Simulation summary

Formula & Theory & Remark & κ_AF at 300 K [W/(m K)] & Thermal diffusivity coefficient at 300 K [mm²/s] \\
\hline
amorphous Al75Si25 oxide & r2SCAN+rVV10 & a learned potential made the glass; this method failed its lab check; its conductivities tend to be low & 1.33 & 0.572 \\